| crystal | theory | remark | result |
|---|---|---|---|
| amorphous LaAlZrOx (La:Al:Zr = 74:20:6) | r2SCAN with HSE06's shift | a learned potential made the glass | calculated Tauc gap 5.15 eV; refractive index at 633 nm 2.024 |
| amorphous Co–Ni–B (60 at.% Co, 12 at.% Ni and 28 at.% B) | r²SCAN | a learned potential made the glass | density 8.131 g/cm³; mean coordination 12.0; mean bond length 2.353 Å; formation energy -0.00583 eV/atom |
| amorphous W–Nb–Ta (57 at.% W, 32 at.% Nb and 11 at.% Ta) | r²SCAN | a learned potential made the glass | density 14.72 g/cm³; mean coordination 12.8; mean bond length 2.944 Å; formation energy 0.296 eV/atom |
| amorphous InSiSnOx (In:Si:Sn = 63:26:11) | r²SCAN | a learned potential made the glass | static dielectric constant 12.1 |
| amorphous SiKBOx (Si:K:B = 53:24:23) | r2SCAN+rVV10 | a learned potential made the glass | mean bond length 2.036 Å; formation energy -2.76 eV/atom |
| amorphous In-Sn-O (cation ratio In:Sn = 60:40) | r2SCAN+rVV10 | a learned potential made the glass | density 6.801 g/cm³; Young's modulus 121 GPa; mean coordination of the cations 5.80; mean bond length 2.127 Å; formation energy -1.78 eV/atom |
| amorphous AlSiBaScOx (Al:Si:Ba:Sc = 59:16:14:11) | r2SCAN+rVV10 | a learned potential made the glass | density 3.521 g/cm³; Young's modulus 105 GPa; mean coordination of the cations 5.00; mean bond length 2.050 Å; formation energy -3.27 eV/atom |
| amorphous SiNaBaOx (Si:Na:Ba = 74:20:6) | r²SCAN | a learned potential made the glass | static dielectric constant 5.46 |